When AgHf3Te6 (P-31m) is calculated with r2SCAN+rVV10, the ΔH_f is -0.8 eV/atom. We ran r2SCAN meta-GGA on Bi2Ga3La3O12 (P1) and found that its mass per unit volume is 7.51 g/cm^3, its energy relative to competing phases is 112 meV per atom and its cohesive energy (E_coh) is 5.39 eV/atom. We ran B3LYP on BCd11NaO24Zn11 (P1) and found that its calculated E_gap is 2.0 eV. As measured, VO (face-centred cubic, NaCl type, Fm-3m) has a formation enthalpy of -432 kJ/mol (298 K). We ran r2SCAN meta-GGA on vanadium monoxide (Pm-3m) and found that its ΔH_f is -2.2 eV/atom.